Compound & Space group & Case & Functional & Remark & Result \\
\hline
W(110) (clean surface) & - & inhibitor layer of hexamethyldisilazane (bound by SiMe3(NHSiMe3) → Si2C6H18N* + ½ H2), A = 1.48 nm² per cell & rev-vdW-DF2//r²SCAN+rVV10 & r2SCAN+rVV10 missed its lab check on layers' densities and losses; a molecule has in effect broken & θ_sat, until sites run out or further molecules gain over 0.9 eV less than the first 2.0 molecules per nm² \\
gas-phase reaction SnH3(OEt) → SnH3 + OEt & - & - & a collision-limit estimate on r²SCAN-D4//PBE0-D3(BJ) & not checked against measurements & upper limit of log10 k∞ (k∞ in s⁻¹) at 200 °C -13.9; upper limit of log10 k∞ (k∞ in s⁻¹) at 300 °C -8.2; upper limit of log10 k∞ (k∞ in s⁻¹) at 400 °C -4.2 \\
alpha-cristobalite SiO2 (101) surface carrying 4.9 × 10¹⁴ single silanols/cm² & - & band of the O-H stretch of OH bonded to two Hf (one mode per cell) at the reacting site after the step Hf-O-H* + HfCl4 → Hf-O-HfCl3* + HCl (earlier: HfCl4 binds at O-H and loses Cl as HCl, then H2O replaces the grafted group's Cl with OH, releasing HCl (three times)), in-plane cell area of 1.6 nm² & GGA-PBEsol & not checked against measurements; the product may have lower forms; rough, from few k-points & per-cell infrared absorption intensity summed over x and y in the surface plane 120 km/mol \\
4H-SiC & - & bismuth on the silicon site (Bi(Si)), 4H phase, 1×10²⁰ cm⁻³ defects on Si h sites, charge state +1, without free-carrier scattering & PBEsol (partly with r²SCAN force constants) + T-matrix and Boltzmann transport & the same calculation in r2SCAN missed its lab check on dopants that give free carriers; the defect's scattering is probably a little low; from a small supercell, whose images affect the defect strongly & average phonon-defect relaxation rate 1/τ at 2 THz, force-constant change only 0.047 ns⁻¹; average phonon-defect relaxation rate 1/τ at 3 THz, force-constant change only 0.31 ns⁻¹; average phonon-defect relaxation rate 1/τ at 4 THz, force-constant change only 1.3 ns⁻¹; average phonon-defect relaxation rate 1/τ at 6 THz, force-constant change only 17 ns⁻¹; average phonon-defect relaxation rate 1/τ at 8 THz, force-constant change only 89 ns⁻¹; average phonon-defect relaxation rate 1/τ at 12 THz, force-constant change only 24 ns⁻¹ \\
bare monoclinic-phase ZrO2 (-111) substrate & - & Si atom (in H2ISi; bonded to 2 H and I, and to O of the surface) of reacted SiH2I2 (split into H2ISi (on O and Zr) and I (on Zr)), adsorbed at a surface density of 0.75 × 10¹⁴ per cm² & r²SCAN on r²SCAN+rVV10 geometries & other products may be lower & Bader charge on Si in the ground state 2.67 e; QTAIM charge of Si in the presence of the core hole, including the hole's charge 1.91 e; ΔN_Bader of the adsorbate (core-hole state minus ground state, overestimates charge transfer) 0.30 \\
gas-phase reaction Zr(NMe2)4(NHMe2) → Zr(NMe2)4 + HNMe2 & - & - & a collision-limit estimate on r²SCAN-D4//PBE0-D3(BJ) & not checked against measurements; at the collision or kT/h limit & upper limit of log10 k∞ (k∞ in s⁻¹) at 200 °C 13.0 \\
Nb4N3 & I4/mmm & Cu solute, chemical potentials bounded by the elemental phases or spontaneous vacancy formation, competing compounds not considered & optB86b-vdW on r²SCAN geometries & not checked against measurements; this route is in doubt & equilibrium activation energy for diffusion by the interstitial mechanism, relative to its most stable site (Nb-rich limit) 3.99 eV; equilibrium activation energy for diffusion by the interstitial mechanism, relative to its most stable site (N-rich limit) 6.00 eV \\
amorphous indium gallium zinc oxide with an atomic ratio of In:Ga:Zn = 2:2:1 & - & O atom (bonded to 3 In and 1 Ga at 2.00 to 2.46 Å), non-defective cell, melt-quench realization 2 & r²SCAN & such values missed their lab check; a learned potential made the glass & ¹⁷O quadrupole coupling C_Q (eQV_zz/h) 3.02 MHz; asymmetry parameter η of the electric field gradient tensor 0.37 \\
SiHI3* on the Si-terminated hexagonal MoSi2(10-11) surface & - & - & RPBE//rev-vdW-DF2 & the same calculation in rev-vdW-DF2 missed its lab check & adsorption energy, with more negative values meaning stronger binding 0.32 eV; formation energy referenced to gas-phase HI, SiH4 and H2 -1.49 eV \\
bare Cu(111) & - & reaction Ru(tmm)(CO)3 → Ru(tmm)(CO)2* + CO* (Ru(tmm)(CO)3 = tricarbonyl(trimethylenemethane)ruthenium) at a full inhibitor layer of 1-octanethiol (bound by OctSH → C8H17S* + ½ H2; 6.1 per nm²), 1.48 nm² cell, gas at 10 Pa & transition-state theory on r²SCAN+rVV10 & not checked against measurements; a surface atom is drawn up, over an unknown barrier; an inhibitor lifts off the surface, over an unknown barrier; from a constrained structure, not a true saddle; includes a rearrangement of the surface; the final products' energy is unknown; the inhibitors move aside, over an unknown barrier; with estimated vibrations & log₁₀ of the net reaction rate per surface site (s⁻¹) at 150 °C, side reactions ignored -64.2; log₁₀ of the net reaction rate per surface site (s⁻¹) at 250 °C, side reactions ignored -52.0; log₁₀ of the net reaction rate per surface site (s⁻¹) at 350 °C, side reactions ignored -43.8 \\
gas-phase reaction InCl2(hmds) → InCl2 + hmds & - & hmds: bis(trimethylsilyl)amido & a collision-limit estimate on ωB97M(2)//PBE0-D3(BJ) & not checked against measurements & upper limit of log10 k∞ (k∞ in s⁻¹) at 200 °C -16.2; upper limit of log10 k∞ (k∞ in s⁻¹) at 300 °C -9.8; upper limit of log10 k∞ (k∞ in s⁻¹) at 400 °C -5.2 \\
amorphous Si3N4 with surface densities of 4.3 NH2 and 4.3 NH per nm² & - & reaction NH2* + CF3COOH → O2CCF3* + NH3, A = 1.16 nm² per cell & HSE06-D3(BJ)//r²SCAN+rVV10 & r2SCAN+rVV10 missed its lab check on barriers; its edge-sharing tetrahedra may be unusually reactive; one patch of a glass that a learned potential made; the slab has a lower form & activation barrier relative to the adsorbed state 0.64 eV; E_TS − E(separated reactants) -0.28 eV; largest local barrier along the path, from an on-path minimum 0.86 eV \\
CoCl2(10-14) & - & ligand transfer Cl* + Zn(C2H5)2 → C2H5* + ZnCl(C2H5), which hands C2H5 to a top Co atom (originally bonded to 5 Cl), 1.49 nm² cell & transition-state theory on rev-vdW-DF2//r²SCAN+rVV10 & r2SCAN+rVV10 missed its lab check on barriers; a lower path may exist; a spin crossing wasn't calculated; the products lie above the transition state & log10 of the surface reaction rate constant in s⁻¹ at 150 °C, from the adsorbed state 5.6; log10 of the surface reaction rate constant in s⁻¹ at 250 °C, from the adsorbed state 7.0; log10 of the surface reaction rate constant in s⁻¹ at 350 °C, from the adsorbed state 8.0 \\
amorphous indium gallium zinc oxide with an atomic ratio of In:Ga:Zn = 1:4:1 & - & H atom (of a hydroxyl; nearest O at 0.991 and 1.71 Å; its O has Ga at 2.01 Å (which has 5 O), Ga at 2.11 Å (6 O), In at 2.25 Å (5 O)) at an O vacancy holding two H (charge +2; as one H on metal and a hydroxyl; the missing O was bonded to 3 Ga; nearest metals Ga at 1.8 Å, Ga at 2.4 Å, Ga at 2.8 Å, Ga at 2.9 Å and Ga at 3.1 Å) & LAK on r²SCAN geometries & such values missed their lab check, which had only other elements; a learned potential made the glass & nuclear quadrupole coupling constant C_Q of ²H 0.212 MHz; asymmetry parameter η of the electric field gradient tensor 0.05 \\
[Zn(H3SiO4)(OH)(H2O)4] in aqueous solution & - & octahedral, singlet, ligand bound by 1 O, protonated at O ×3; ligand, in any protonation state: silicate & B3LYP-D4/C-PCM with no outer waters & - & oxygen–hydrogen bond length for the most positive hydrogen 0.971 Å; vibrational ZPE 411.7 kJ mol⁻¹; CN(Zn) 6 \\
(O2)_i in amorphous In–Ga–Zn–O (In:Ga:Zn = 1:3:2) & - & charge -2, as a peroxide ion, with O bonded to Ga at 2.01 Å, Ga at 2.22 Å, In at 2.34 Å, Zn at 2.48 Å, and O bonded to Zn at 1.96 Å, In at 2.26 Å, In at 2.62 Å & r²SCAN & a learned potential made the glass & d(O–O) 1.473 Å; largest harmonic vibrational wavenumber with only the defect atoms free to move 880 cm⁻¹; average Bader charge of those O atoms -0.72 e \\
fcc Al & - & tantalum-vacancy complex (Ta(Al)–V(Al)), ground-state configuration along the migration path & r²SCAN & the same calculation in PBEsol missed its lab check & lowest eigenvalue of the elastic dipole tensor (positive for lattice expansion) -3.2 eV; median of the three elastic dipole tensor eigenvalues (positive when the crystal tends to expand) -0.8 eV; P_1 (elastic dipole principal values ordered P_1 ≥ P_2 ≥ P_3, positive for dilatation of the crystal) -0.8 eV \\
isolated Co⁰–W⁰ atom pair & - & μ < 0 if W is δ−, lowest-energy electronic solution found & scalar-relativistic r²SCAN & - & dipole moment function μ(R) at R = 0.3 Å -0.34 D; dipole moment function μ(R) at R = 0.35 Å 0.54 D; dipole moment function μ(R) at R = 0.4 Å -0.81 D; dipole moment function μ(R) at R = 0.45 Å -0.29 D; dipole moment function μ(R) at R = 0.5 Å -0.18 D; dipole moment function μ(R) at R = 0.6 Å 4.90 D \\
low-density a-InGaZnO4 (ρ = 5.24 g/cm³) & - & Ga atom (neighbours O at 1.82, 1.87, 1.89 and 1.90 Å; nearest metal Zn at 2.88 Å; 5.29 Å from the defect) at an O vacancy holding one H (charge 0; as H on metal; the missing O was bonded to 2 Ga and 2 Zn; nearest metals Ga at 1.7 Å, Zn at 2.5 Å, Ga at 2.9 Å, In at 3.3 Å and Zn at 3.5 Å) & HSE06 on r²SCAN geometries & a learned potential made the glass; this form is never the stable one in HSE06 & integrated s spin density within the atom's PAW sphere 0.003 electrons; spin-up minus spin-down p occupancy of the atom's PAW sphere 0.003 electrons; net spin of d character in the atom's projector augmented-wave sphere 0.001 electrons \\
H3O⁺-assisted cleavage of the Si-Si bond in the silicon model cluster SiH(SiH3)2-SiH3 by HF in water & - & 3 extra waters included explicitly, relative to the preassociated etchant at 1 M, direct path without adduct, other than the lowest found & ωB97M-V/SMD//B3LYP-D4 & this method missed its lab check & Δ‡G at 25 °C (greatest increase from the reactants or any preceding local minimum) 148.2 kJ mol⁻¹ \\
monoclinic HfO2 & - & fluorine–vacancy defect pair (F(O)–V(O)), O sites with 4 Hf ligands, mean bond length 2.20 Å, and 3 Hf ligands, mean bond length 2.08 Å, net spin moment 0 μB when the charge is -1 and 1 μB when it is -2 & HSE & a lower electronic state was found; such barriers missed their lab check, and real ones can be far lower & classical electron capture barrier at charge -1 from the configuration coordinate diagram 0.13 eV \\
amorphous In-Ga-Zn oxide (In:Ga:Zn = 5:1:6) & - & O atom (bonded to 2 In and 1 Zn; 3.27 Å from the defect) at interstitial H (charge +1; as a hydroxyl; nearest metals In at 2.5 Å, In at 2.7 Å, In at 2.7 Å, Zn at 2.8 Å and Zn at 3.0 Å) & r²SCAN & not checked against measurements; a learned potential made the glass; without the cell's charged background, about 0.2 eV higher per unit of positive charge; with the core hole its sign may differ & initial-state ΔBE(O 1s) vs. the O mean in the defect-free film -0.19 eV; initial-state contribution to the O 1s binding energy shift, referenced to the same atom with no defect present 0.01 eV \\
clean Ge(001) 2×1 & - & reaction As (second layer) + Ge (top layer) → As (top layer) + Ge (second layer) (direct exchange between the top two layers; the two bonded atoms swap places directly, with no adatom or vacancy to help), A = 2.56 nm² per surface cell & transition-state theory on HSE06-D3(BJ)//r²SCAN+rVV10 & not checked against measurements; its electronic state is in doubt & log10 of k in 1/s for the activated step at a temperature of 300 °C 0.8; log10 of k in 1/s for the activated step at a temperature of 400 °C 2.7; log10 of k in 1/s for the activated step at a temperature of 500 °C 4.0 \\
gas-phase reaction WCl6 + NH3 → WCl5(NH2) + HCl & - & - & CCSD(T)//PBE0-D3(BJ) & not checked against measurements & ΔH_298K for the reaction -11.1 kJ mol⁻¹ \\